compound & system & method & remark & E_B(Ru 3d5/2) (E_F = 0, calibrated to one experimental line) [eV] & Ru 3d5/2 CLS relative to the substrate component [eV] \\
\hline
pristine ruthenium (0001) substrate & surface Ru atom (bonded to H and 9 Ru, and to S of the adsorbate; 0.1 Å above the adsorbate-free surface's top heavy atom) beside reacted BuSH (split into C4H9S (on Ru) and H (on Ru)), θ = 0.99 nm⁻² & RPBE ΔSCF on r2SCAN+rVV10 geometries & its lab check passed, but had no case like this; other products may be lower & 279.79 & -0.21 \\